When a Cl atom (in Cl3MoO; bonded to Mo; one of 3 alike) of reacted MoOCl4 (split into Cl3MoO (on O) and Cl (on Si)) on amorphous SiO2 with 4.1 F atoms/nm² (adsorption density 0.69 nm⁻²) is calculated with r2SCAN ΔSCF on r2SCAN+rVV10 geometries (remark: not checked against measurements; one small patch, and a learned potential made the glass; the surface is metastable, as it has a lower form; other products may be lower), the Cl 2p3/2 XPS chemical shift referenced to the Cl atom bonded to Mo in the free MoOCl4 molecule is -0.56 eV, the initial-state component of the Cl 2p3/2 binding energy shift with respect to Cl bound to Mo in gaseous MoOCl4 is 0.04 eV and the final-state relaxation contribution to the Cl 2p3/2 chemical shift from chlorine bonded to molybdenum in the free MoOCl4 molecule is -0.60 eV.
We ran r2SCAN ΔSCF on r2SCAN+rVV10 geometries on a Cl atom (in Cl5Si2; bonded to Si; accepting an H bond from O; Cl-Si 2.10 Å; one of 2 alike) of the adsorbed product of the step O-H* + Si2Cl6 → O-Si(SiCl3)Cl2* + HCl (SiCl3 = trichlorosilyl) on α-Al2O3 (0001) (hydroxylated, bridging OH: 15.3 nm⁻²) (adsorption density 0.73 nm⁻²) (remark: not checked against measurements; the product may have lower forms) and found that its Cl 2p3/2 XPS chemical shift referenced to the Cl atom bonded to Si in the free Si2Cl6 molecule is -3.11 eV, its initial-state component of the Cl 2p3/2 binding energy shift with respect to Cl bound to Si in gaseous Si2Cl6 is -2.18 eV and its final-state relaxation contribution to the Cl 2p3/2 chemical shift from chlorine bonded to silicon in the free Si2Cl6 molecule is -0.93 eV.